Calculated properties

At the mBEEF level, ScNiSn [F-43m] shows an average DOS within approximately ±0.2 eV of the Fermi level of 0.973 states/eV per atom and an average Fermi velocity of 3.145 10⁵ m/s.

According to DFT (PBEsol), Ba3SiCl2 [Immm] has a heat of formation of -1.49 eV per atom.

At the DFT-LDA level, CdSiSbAs [I212121] shows a ΔH_mix relative to CdSiAs2 (I-42d) and CdSiSb2 (I-42d) of 24.49 meV/atom.

According to DFT-LDA, a (100)-oriented surface of CoNi2Cu [I4/mmm] (3.5 Å film) has a surface formation energy of 2.89 J/m2.

According to optB88-vdW, Au substituting for Ag (Au_Ag) in AgInP2Se6 [P-31c] (1 in 4) has a theoretical largest spacing between adjacent energy levels near the Fermi level of 0.387 eV and a theoretical E_gap (HOMO-LUMO) of 0.387 eV.

According to DFT-LDA, Ge substituting for Al (Ge_Al) in AgAl4 [C2/m] (1 in 24) (remark: doubtful: it includes the strain energy of another functional's geometry) has a substitution energy E_sub of 0.34 eV.

At the HSE06 hybrid DFT level, Co2Ag2Cu3 [Cm] shows an average DOS within approximately ±0.4 eV of the Fermi level of 0.246 states/eV per atom.

According to HSE06 hybrid DFT, a (010) thin film of Cu5Sb (about 8 Å thick, with Pb for the outermost Sb) (remark: doubtful) has an average DOS within approximately ±0.2 eV of the Fermi level of 0.240 states/eV per atom.

At the DFT-LDA level, a (11-20)-oriented surface of CdHgZnTe3 [P3m1] (9.0 Å film) shows an ionization potential of 5.32 eV.

At the r2SCAN+D3(BJ) level, a neutral In vacancy (13-fold site) in Ag4CuIn [Cm] (36-atom cell) shows an average DOS within approximately ±0.4 eV of the Fermi level of 0.273 states/eV per atom.

According to HSE06 hybrid DFT, a neutral vacancy on the Tl sublattice (V_Tl) (14-fold site) in Tl3FeCl5 [Fmmm] (36-atom cell) has a theoretical E_gap (HOMO-LUMO) of 0.039 eV and a total spin magnetic moment of the cell of 17 Bohr magnetons.

At the DFT (PBEsol) level, a neutral vacancy on the Mo sublattice (V_Mo) in Nb3Mo2 [I4/mmm] (25-atom cell, Mo-rich) shows a defect formation energy of 3.12 eV.

At the HSE06 hybrid DFT level, a (001)-oriented surface of Ruddlesden–Popper dipotassium nickel tetrafluoride (19.4 Å film) (remark: not the ground state) shows a mean NN distance of 2.203 angstrom, a film thickness t from the outermost nuclear positions of 17.13 angstrom and a shortest interatomic distance of 1.995 angstrom.

According to HSE06 hybrid DFT, MnBiO4 [I41/amd] has a net magnetic moment μ of 0.33 Bohr magnetons per atom.

At the DFT (PBEsol) level, Bi substituting for S (Bi_S) in a sheet of titanium disulphide (1 in 24) (remark: doubtful) shows a work function Φ of 5.18 eV.

At the r2SCAN+rVV10 level, a (110)-oriented surface of HfTiMoPd [P4mm] (6.8 Å film) (remark: doubtful: it includes the strain energy of another functional's geometry) shows a surface formation energy of 2.44 J/m2.